r²SCAN+rVV10 run on TiPtSn(110)/InP(110) finished: work of separation (WoS) = 2.27 J/m², closest atomic contact across the interface = 2.58 Å, interface dipole Δ = 0.465 eV
r²SCAN+rVV10 run on K2Se(111)/Ge(111) finished: work of separation (WoS) = 0.470 J/m², closest atomic contact across the interface = 2.45 Å, interface dipole Δ = -2.50 eV
r²SCAN+rVV10 run on TiSi2(010) (Cmcm)/InGaAs2(100) [zincblende (110)] (remark: this method failed a lab check: work of separation) finished: work of separation (WoS) = 1.81 J/m²
r²SCAN+rVV10 run on Sr(0001)/Zr(0001) finished: work of separation (WoS) = 1.68 J/m², closest atomic contact across the interface = 3.24 Å, contact potential Vc = -1.57 eV
r²SCAN+rVV10 run on KNiF3(100)/SrTiO3(100) finished: work of separation (WoS) = 2.33 J/m², closest atomic contact across the interface = 1.95 Å, interface dipole Δ = 1.29 eV
r²SCAN+rVV10 run on Pbcn Rh2O3(100) on I-4 Cu2ZnSnS4(100) finished: work of separation (WoS) = 1.32 J/m², closest atomic contact across the interface = 1.93 Å, interface dipole Δ = -0.0411 eV
r²SCAN+rVV10 run on Ca2SiO4(100)/rhombohedral GeTe(11-20) finished: work of separation (WoS) = 0.611 J/m², closest atomic contact across the interface = 2.00 Å, interface dipole Δ = -2.44 eV
r²SCAN+rVV10 run on hexagonal MoS2(0001)/XeF4(10-2) finished: work of separation (WoS) = 0.156 J/m², closest atomic contact across the interface = 3.00 Å, interface dipole Δ = -0.151 eV
r²SCAN+rVV10 run on LaPd3(111)/CaO2H2(0001) (remark: this method failed a lab check: work of separation) finished: work of separation (WoS) = 0.818 J/m²
r²SCAN+rVV10 run on MgF2(100)/SrHBr(001) finished: work of separation (WoS) = 0.159 J/m², closest atomic contact across the interface = 3.14 Å, interface dipole Δ = 0.0468 eV
r²SCAN+rVV10 run on Nb2AlC(0001)/YScO3(110) (remark: this method failed a lab check: work of separation) finished: work of separation (WoS) = 2.26 J/m²
r²SCAN+rVV10 run on VH2(110)/Sr3GeO(100) (remark: this method failed a lab check: work of separation) finished: work of separation (WoS) = 1.33 J/m²
r²SCAN+rVV10 run on ScF3(110)/SnO2(110), coincidence cell 2 finished: work of separation (WoS) = 1.60 J/m², closest atomic contact across the interface = 2.01 Å, interface dipole Δ = -0.228 eV
r²SCAN+rVV10 run on Tm(0001)/Hf2S(0001), coincidence cell 2 finished: work of separation (WoS) = 3.53 J/m², closest atomic contact across the interface = 2.55 Å, contact potential Vc = -2.55 eV
r²SCAN+rVV10 run on Pmn21 WTe2(001) on Pmmn Cu3Al(021) finished: work of separation (WoS) = 0.595 J/m², closest atomic contact across the interface = 2.47 Å, contact potential Vc = -0.189 eV
r²SCAN+rVV10 run on ErNiSb(110)/CuGaS2(110) finished: work of separation (WoS) = 1.44 J/m², closest atomic contact across the interface = 2.26 Å, interface dipole Δ = -1.28 eV